Crystal & Symmetry & Method & Result \\
\hline
CoRh9Pt2 & P4/mmm & r2SCAN meta-GGA & ρλ figure of merit along the worst transport axis 6.78 ×10⁻¹⁶ Ω m²; degree of spin polarization of the current -10 % \\
Mn2TaTe6 & C2/m & r2SCAN+rVV10 & net spin moment 0.79 Bohr magnetons per atom \\
Fr4HfS4 & I-42m & r2SCAN+rVV10 & hafnium 5d occupation number per atom 2.8; sulfur 3p occupation number per atom 5.0; occupied S 3p band center relative to the valence band maximum -0.97 eV \\
Zr3Au4Zn4 & Immm & r2SCAN meta-GGA & Fermi-level density of states 0.47 per eV per atom \\